Task: estimate the r2SCAN with spin–orbit coupling + Boltzmann transport result for MoCo2B4 (space group Immm) (remark: the same calculation in r2SCAN missed its lab check).
Answer: electrical resistivity due to phonon scattering at 295 K, current along a 10.9 micro-ohm cm, ρ_b(295 K), phonon-limited 8.92 micro-ohm cm, c-axis phonon-limited resistivity at 295 K 15.0 micro-ohm cm and average electrical resistivity over crystal directions at 295 K, phonon scattering only 11.1 micro-ohm cm